DFT results

According to r2SCAN on HSE06 geometries, the vacancy–H complex (V_Si–H_i) in 3C-carborundum (3C polytype, charge 0, spin 3/2, about C3v symmetry, nucleus: Si with 4 C at 1.85 to 1.90 Å, 1.85 Å from the atom with the most spin, mean of 3 alike) (remark: a state with opposed spins is lower; not HSE06's ground state) has an integrated spin magnetization in the atom's Voronoi volume of 0.006 electrons.

According to ωB97X-D3(BJ), gaseous MoMe(CO)2⁺ (triplet, cation of: dicarbonyl(methyl)molybdenum) has a minimum center–ligand bond length r(Mo–C) of 2.007 Å, a max. central atom-ligand distance d(Mo-C) of 2.035 Å, a θ_min(C–Mo–C) of 88 ° and a widest angle at molybdenum between two Mo–C bonds of 98 °.

At the PBEsol on r2SCAN+rVV10 geometries level, the O-site F dopant at a head-to-tail 90° domain wall on the (101) plane of tetragonal PbTiO3 (charge +1, defect at (0.5, 0, 0.5) of the non-polar parent's cell, one defect per 89 Å² of wall) (remark: not checked against measurements; the periodic cell distorts the wall's potential step; uncorrected for its images' field, which can attract the wall) shows a defect–wall interaction energy, with attraction counted as positive of 0.066 eV and an absolute energy difference between the two domains of 0.001 eV.

At the RPBE level, Cl at the coincidence interface of Ru(0001) with Al-terminated α-Al2O3(0001) (one solute atom per 0.76 nm², matched at 3:1 surface cells, rotated by 30°, Al2O3 strained by -1.6% and -1.6%) (remark: the same calculation in r2SCAN missed its lab check; an idealized interface, with no sites tried inside the Al2O3; the cell's two interfaces act on each other across the thin layer; a lower structure may exist) shows a solute-induced change in the work of separation per solute atom in the Rice-Wang model, solute on the Ru side after fracture (negative = embrittling) of -4.35 eV.

According to RPBE, Zn diffusion along the Σ5(310)[001] STGB in fcc Cu (remark: the same calculation in r2SCAN missed its lab check) has an energy difference between substitutional Zn and the most stable state of Zn there of 0.00 eV, an excess energy of the Zn_Cu–V_Cu defect complex over the most favorable Zn state there of 0.51 eV and an excess energy of interstitial or interstitialcy Zn over the most favorable Zn state there of 0.27 eV.

According to HSE06 (relaxed in HSE06), interstitial F in amorphous In-Zn oxide (In:Zn = 1:3) (at a site where it rests at charge -1 as a fluoride ion, with F bonded to In at 2.27 Å, Zn at 2.31 Å, Zn at 2.34 Å, In at 2.39 Å, Fermi level at the conduction band minimum, against ½F2) (remark: a learned potential made the glass; not checked against measurements; one site in one model) has a ΔE_f (charge -1) of -2.58 eV.

At the LAK on r2SCAN geometries level, an O atom (neighbours Zn at 1.97 Å (which has 4 O), In at 2.15 Å (4 O), In at 2.16 Å (5 O), In at 2.44 Å (6 O); 2.57 Å from the defect) at interstitial H (charge 0; as H on metal; nearest metals Zn at 1.8 Å, Zn at 1.9 Å, In at 2.0 Å, Zn at 2.4 Å and Ga at 3.2 Å) in amorphous In-Ga-Zn oxide (In:Ga:Zn = 2:1:1) (remark: a learned potential made the glass; this form is never the stable one in HSE06) shows a one-third of the trace of the ¹⁷O hyperfine tensor of -25.8 MHz, a principal ¹⁷O HFCC (smallest in magnitude) of -11.4 MHz, a ¹⁷O hyperfine principal value (intermediate in magnitude) of -11.5 MHz and a largest-magnitude principal value of the ¹⁷O hyperfine tensor of -54.6 MHz.

At the ωB97M-V//PBE0-D3(BJ) level, the gas-phase reaction GeMe3(OiPr) → GeMe2(OiPr) + Me shows a bond dissociation enthalpy, ΔH_298 of 333.7 kJ mol⁻¹, a reaction Gibbs energy, Δ_rG, at T = 298 K and p = 1 bar of 285 kJ mol⁻¹, a reaction Gibbs energy, Δ_rG, at T = 500 K and p = 1 bar of 251 kJ mol⁻¹ and a reaction Gibbs energy, Δ_rG, at T = 700 K and p = 1 bar of 217 kJ mol⁻¹.

At the harmonic transition-state theory on optB88-vdW//rev-vdW-DF2 level, the reaction H2O2* → 2 OH* on Mo(110) (remark: the same calculation in rev-vdW-DF2 missed its lab check on barriers; no saddle, as the path falls straight to the products; a reactant or product has no intact minimum) shows a log10 of the reverse rate coefficient in s⁻¹ per surface site at 300 °C, for unit coverages of the reacting species of -24.0.

According to transition-state theory on HSE06-D3(BJ)//r2SCAN+rVV10, the reaction C5H15N2OSi* + H* → C5H16N2OSi at a full inhibitor layer of tris(dimethylamino)(methyl)silane (bound by SiMe(NMe2)3 + H* → SiC5H15N2* + C2H7N; 1.8 per nm²) on amorphous Al2O3 surface with an OH density of 7.2 nm⁻² (1.11 nm² cell) (remark: r2SCAN+rVV10 missed its lab check on layers' densities and losses; one patch of a glass that a learned potential made; the slab has a lower form) has an Arrhenius activation energy for the forward reaction (250 °C) of 0.69 eV, a log10[k₊ (s⁻¹)] for the forward reaction at 250 °C of 7.4, a decadic logarithm of the reverse reaction rate constant, k in s⁻¹, at 250 °C of 12.8, an Arrhenius desorption energy E_des of the gaseous product, T = 250 °C of 1.25 eV and a log10 of the rate coefficient for desorption of the gaseous product in s⁻¹ at 250 °C of 6.7.

According to HSE06-D3(BJ)//r2SCAN+rVV10, HfCl4 adsorbed on a full inhibitor layer of butylphosphonic acid (bound by BuPO3H2 + OH* → PC4H10O3* + H2O; 0.7 per nm²) on SiOCH, modeled as methylated amorphous SiO2 with 2.8 Si-CH3 and 1.4 OH per nm² (1.45 nm² cell) (remark: not checked against measurements; one patch of a glass that a learned potential made; the slab may have a lower form) has a ΔE_ads for the molecularly adsorbed state (negative = stable) of -1.74 eV.

According to r2SCAN+rVV10, wurtzite GaN with Zn on 12.5% of the cation sites and Si on 12.5% of the cation sites (stress-free, one quasi-random Ga36Zn6Si6N48 cell) has a mean Born effective charge of gallium at right angles to the c axis of 2.66 e, a mean Born dynamical charge of Ga along [0001] or [001] (c axis) of 2.79 e, a mean Born effective charge of silicon at right angles to the c axis of 3.16 e, a mean Born dynamical charge of Si along [0001] or [001] (c axis) of 3.27 e, a mean Born effective charge of zinc at right angles to the c axis of 1.88 e and a mean Born dynamical charge of Zn along [0001] or [001] (c axis) of 2.02 e.

At the r2SCAN on r2SCAN+rVV10 geometries level, a surface Ru atom (bonded to 9 Ru, and to C of the adsorbate; level with the adsorbate-free surface's top heavy atom; one of 2 alike) beside reacted W(CO)6 (split into C5O5W (on Ru) and CO (on Ru)) on bare Ru(0001) (coverage 0.99 per nm²) (remark: other products may be lower) shows a Bader charge on Ru in the ground state of 0.08 e and a net Bader charge of the core-ionized ruthenium atom, core-hole charge included of -0.21 e.

According to PBE0-D3(BJ), gaseous AlMe(OMe)2 has a distance from the central Al to the ligand C atom of 1.937 Å, a distance from the central Al to the ligand O atom of 1.690 Å, a q(Al) of the central atom, IAO of 1.38 e and a central-atom Al charge from Bader charge analysis of 2.43 e.

According to r2SCAN + Boltzmann transport, Pnma Rh2Si(010) under a thin melt-quenched SiO2 layer (layer of 37 atoms per nm², mean of 2 samples, 80 Å² surface cell) (remark: this method missed its lab check on pure metals; a learned potential made the layer; a wider cell would probably scatter more) has a drift-momentum loss fraction 1 − p on electron scattering (specular = 0) of 0.659, an excess resistivity × film thickness per surface, thick-film limit, mean over current directions of 15.49 μΩ cm nm, a thickness-normalised excess resistivity Δρ·d for one surface of a thick film, current in the [100] direction of 20.54 μΩ cm nm and a thickness-normalised excess resistivity Δρ·d for one surface of a thick film, current in the [001] direction of 10.44 μΩ cm nm.

According to r2SCAN ΔSCF, a Ga atom (neighbours O at 1.79, 1.93, 1.99, 2.00 and 2.02 Å; nearest metal Ga at 2.92 Å) in amorphous In-Ga-Zn oxide (In:Ga:Zn = 4:2:3) (defect-free, quenched sample 4) (remark: not checked against measurements; a learned potential made the glass) has a Ga 2p core-level binding energy shift relative to the Ga average in the defect-free film of -0.40 eV.

At the HSE06-D3(BJ)//r2SCAN+rVV10 level, the reaction AsH2C(CH3)3(g) → AsHC(CH3)3* + H* (dissociative adsorption) at two bonded surface atoms (bare Ge and bare Ge) on H-terminated Ge(110) except at the reaction site (1.36 nm² cell) (remark: not checked against measurements) shows an E_ads of the unreacted molecule (negative = bound) of -1.32 eV and an overall reaction energy, from the separated reactants to the product of -1.79 eV.

At the DFT-r2SCAN level, substitutional Ru on Ti sites at the (011) twin boundary of C54-TiSi2 (substituting on the most open Ti site, one solute atom per 1.13 nm², with a the shortest axis and c the longest) (remark: not checked against measurements) shows an E_seg vs. substitutional solute in bulk TiSi2 (E_seg < 0: segregation favored) of 0.16 eV.

At the ωB97X-D3(BJ) level, gaseous InHFCl⁻ (doublet, anion of: chlorofluorohydridoindium) shows a zero-point energy of 0.205 eV.

At the r2SCAN+rVV10 level, a wurtzite AlN(0001) film sandwiched between N-terminated VN(111) electrodes under short-circuit conditions (8 cation planes thick, rock-salt VN strained to fit the film, abrupt single-domain model, planes counted from the interface that the polarization points away from) (remark: not checked against measurements; the electrode is strained by up to 5.6%; an electrode reconstructed) shows a DOS(E_F) of cation plane 1 of 0.0031 per eV per cation, a DOS(E_F) of cation plane 2 of 0.00087 per eV per cation, a DOS(E_F) of cation plane 3 of 0.00011 per eV per cation, a DOS(E_F) of cation plane 4 of 2.6e-05 per eV per cation, a DOS(E_F) of cation plane 5 of 6.4e-05 per eV per cation and a DOS(E_F) of cation plane 6 of 0.00057 per eV per cation.

According to optB88-vdW//rev-vdW-DF2, the reaction Ir(CH2CHCH)* → Ir* + CH2CHCH* on Ir(111) (remark: this method puts whole depositions too far uphill) has an energy of reaction with all species adsorbed separately of 0.22 eV.

According to LAK on r2SCAN geometries, a Zn atom (bonded to 4 O; 3.74 Å from the defect) at an O vacancy holding two H (charge +2; as one H on metal and a hydroxyl; the missing O was bonded to 2 In, 1 Ga and 1 Zn; nearest metals Ga at 1.9 Å, Zn at 2.1 Å, In at 2.3 Å, In at 2.5 Å and Zn at 3.3 Å) in amorphous InGaZnO4 generated with a cooling rate of 3 K/ps (remark: such values missed their lab check; a learned potential made the glass) has a ⁶⁷Zn quadrupolar coupling constant C_Q of -11.6 MHz.

At the DD-RSH-CAM level, Ir on Hf's site in HfO2 in Pca21 shows a ZPL energy for electron capture by the 0 charge state of 3.87 eV, a reorganisation energy λ for electron capture by a centre of charge 0 of 0.94 eV, an average phonon energy for electron capture in charge state 0 of 73 meV, a Huang–Rhys factor (lower bound) for electron capture in the 0 charge state of 12.8, a classical ΔE_b for nonradiative electron capture at charge 0 of 2.30 eV and a peak photon energy emitted if electron capture by the 0 charge state is radiative of 2.94 eV.

At the LAK level, Sn2Zr in Fddd (r2SCAN structure, axes a < b < c) shows an average Fermi velocity of 8.34 ×10⁵ m/s.